We ran DFT (LDA) on Al2IrLa(11-20) (space group R3m, rhombohedral) (film thickness 10.9 Å) and found that its electronic DOS in a window of about ±0.2 eV centered on the Fermi energy is 0.579 states/eV per atom.
When Zn3PbSe4 (space group Pm-3m) is calculated with DFT (PBEsol), the mean atomic volume is 21.0 Å³/atom.
When the (100) surface of MoAs2 (space group Cmc21) (9.7 Å film) is calculated with DFT (PBEsol), the electronic DOS in a window of about ±0.2 eV centered on the Fermi energy is 0.695 states/eV per atom.
When Tl2YNaCl6(11-20) (space group R-3, rhombohedral) (film thickness 3.8 Å) is calculated with DFT (r2SCAN), the theoretical band gap is 3.35 eV.
When PtMn3(311) (space group Pm-3m, cubic) (film thickness 6.5 Å) is calculated with BEEF-vdW (remark: doubtful), the magnetic moment per atom is 1.09 μB per atom.
When ordered Sc0.5Ga0.5N(10-10) (space group R-3m, rhombohedral) (film thickness 3.6 Å) is calculated with GAM, the conduction band minimum below the vacuum level is 3.40 eV.
When Ga2IrBa(11-20) (space group R-3m, rhombohedral) (film thickness 6.4 Å) is calculated with hybrid DFT (HSE06), the work function Φ is 3.19 eV.
When IrTe5(010) (space group C2/m, monoclinic) (film thickness 8.1 Å) is calculated with MS1, the work function Φ is 4.84 eV.
When a Sn(i)^{0} center in SnSi5 (space group Cmc21, orthorhombic) (calculated in a cell of 36 atoms) is calculated with OFR2, the electronic DOS in a window of about ±0.4 eV centered on the Fermi energy is 0.188 states/eV per atom.
When RhMg2 (space group C2/m, monoclinic) is calculated with DFT (r2SCAN), the mean atomic volume is 16.8 Å³/atom.
When Zr5C4N (space group Immm, orthorhombic) is calculated with PET-OMat-S (machine-learned potential), the mean atomic volume is 12.9 Å³/atom.
We ran hybrid DFT (HSE06) on Zn6Ni5Ir(010) (space group Cmmm, orthorhombic) (film thickness 18.3 Å) and found that its electronic DOS in a window of about ±0.2 eV centered on the Fermi energy is 0.295 states/eV per atom.
When SnInNi3Se2 (space group R-3m, rhombohedral) is calculated with PBEsol+DMFT, the largest screened d-shell local moment in the paramagnetic phase is 0.064 μB and the largest equal-time local magnetic moment of any d shell is 0.981 μB.
We ran DFT (PBEsol) on a Lu(Mg) center in geikielite (TiMgO3) (1 out of 8) and found that its total spin magnetic moment of the cell is 1 μB and its maximum atom-resolved spin moment is 0.227 μB.
When Cu4BaAs2 (space group R-3m, rhombohedral) is calculated with MS-PBEl (remark: doubtful: it includes the strain energy of another functional's geometry), the E_form is -0.36 eV atom⁻¹.
When AlPt2MgBa(100) (space group I-4m2, tetragonal) (film thickness 6.4 Å) is calculated with PET-OMAD-S (machine-learned potential), the surface energy σ is 0.98 J/m^2.
We ran hybrid DFT (HSE06) on a Se(Cd)^{0} center in CdPb2Se2Te (space group Immm, orthorhombic) (30-atom simulation cell, with respect to the elemental phases) (remark: doubtful: it includes the strain energy of another functional's geometry) and found that its E_form is 2.23 eV.
When CuFeO (space group P4/nmm, tetragonal) is calculated with rVV10 (remark: not the ground state), the bulk modulus is 97 GPa.
We ran SevenNet-0 (machine-learned potential) on the (10-10) surface of ErAuSn (space group P63mc) (4.0 Å film) and found that its surface energy σ is 0.93 J/m^2.
In the lab, ScBr3 (R-3) shows an optical gap of 3.5 eV (p to d band edge, approximate, optical absorption). We ran HSE06+D3 on ScBr3 (space group R-3, rhombohedral) and found that its theoretical band gap is 4.42 eV.
We ran DFT (r2SCAN) on the (010) surface of LaYCo2 (space group Amm2) (4.0 Å film) and found that its work function Φ is 2.68 eV.
When Co6WTaTi8 (space group I4/mmm, tetragonal) is calculated with DFT (PBEsol), the mean atomic volume is 13.5 Å³/atom.
When Ti6NO(10-10) (space group P-31c, trigonal) (film thickness 8.9 Å) is calculated with hybrid DFT (HSE06), the work function Φ is 3.16 eV.
When MoTa3(100) (space group I4/mmm, tetragonal) (film thickness 6.9 Å) is calculated with DFT (LDA) (remark: doubtful: it includes the strain energy of another functional's geometry), the surface energy σ is 3.08 J/m^2.
When V3TiC2Ge2 (space group P3m1, trigonal) is calculated with DFT (r2SCAN), the electronic DOS in a window of about ±0.4 eV centered on the Fermi energy is 0.570 states/eV per atom.
We ran DFT (PBEsol) on Al3NiCoRh(11-20) (space group P3m1, trigonal) (film thickness 8.2 Å) and found that its surface energy σ is 1.88 J/m^2.
We ran DFT (LDA) on the (100) surface of Zr8Au (space group I4/mmm) (4.8 Å film) and found that its work function Φ is 2.92 eV.
When a Mg(La)^{0} center in YLa2MgO (space group P4/mmm, tetragonal) (calculated in a cell of 30 atoms) is calculated with DFT (PBEsol), the electronic DOS in a window of about ±0.4 eV centered on the Fermi energy is 0.823 states/eV per atom.
We ran hybrid DFT (HSE06) on Ag3Zr4(100) (space group I4/mmm, tetragonal) (film thickness 6.7 Å) and found that its work function Φ is 3.36 eV.
When a P(S) center (site 5 of 7) in ordered TaWS3.5Te0.5 (space group P3m1, trigonal) (1 out of 21) is calculated with BEEF-vdW, the electronic DOS in a window of about ±0.4 eV centered on the Fermi energy is 0.363 states/eV per atom.
When a film, in (11-20) orientation, of GaTi6N (around 12 Å in thickness, indices relative to the ordered structure's axes, outermost Ti exchanged for Hf) is calculated with DFT (PBEsol), the nearest-neighbor distance averaged over all atoms is 2.133 Å, the vertical distance between the top and bottom atoms is 10.79 Å and the separation between a replacement atom and the closest atom in the rest of the thin film is 2.067 Å.
We ran HSE12s on the (001) surface of TaAuAl (space group P4/nmm) (8.7 Å film) (remark: doubtful) and found that its work function Φ is 4.43 eV.